{"compound": "BaSrBiCl", "space_group": "P4/mmm", "method": "PET-OMat-S (machine-learned potential)", "c44 [GPa]": 8.91, "Poisson's ratio (Voigt–Reuss–Hill average)": 0.266, "aggregate compressional wave velocity VP [km s⁻¹]": 2.966, "transverse elastic wave velocity in the polycrystal [km s⁻¹]": 1.675, "Debye temperature ΘD from the average sound velocity [K]": 163.3}